Simulation summary

* monoclinic HfO2, complex formed by a calcium dopant on a hafnium site and a nitrogen dopant on an oxygen site, charge +2, spin 1/2, on the O site with 3 Hf at a mean 2.08 Å, about C1 symmetry, nucleus: Hf with 7 O at 2.05 to 2.22 Å and 1 N at 2.60 Å, 2.6 Å from the atom with the most spin: PBEsol on HSE06 geometries site spin magnetisation (Voronoi-cell integration) 0.019 electrons